Computed values

Q: What does DFT (r2SCAN) give for Sr2YGeS5 (No. 36)?
A: The plasma frequency is 2.40 eV, the rms Fermi velocity is 11.9 ×10⁵ m/s, the resistivity times mean free path is 102 ×10⁻¹⁶ Ω m², the lowest plasma frequency is 0.08 eV, the highest plasma frequency is 4.15 eV and the resistivity times mean free path along best axis is 33.9 ×10⁻¹⁶ Ω m².

Q: What does DFT (r2SCAN) give for CaRhGeSi2 (No. 107)?
A: The plasma frequency is 4.28 eV, the rms Fermi velocity is 5.78 ×10⁵ m/s, the resistivity times mean free path is 16.6 ×10⁻¹⁶ Ω m², the lowest plasma frequency is 4.17 eV, the highest plasma frequency is 4.48 eV and the resistivity times mean free path along best axis is 16.0 ×10⁻¹⁶ Ω m².